Computed values

r²SCAN+rVV10 run on compacted amorphous SiO₂, reaction Si-O + NH3 → Si-NH2 + H-O of one molecule with one Si-O bond, representative scissile bond of 1.62 Å, attacked Si center 4-fold coordinated by O, departing O 2-fold by Si with a bond angle of 137° (remark: the glass is a bond-switching model; other bonds change too; the attacked bond doesn't fully break) finished: zero-point energy correction to the reaction energy (relative to the free gas and the empty glass) = 0.14 eV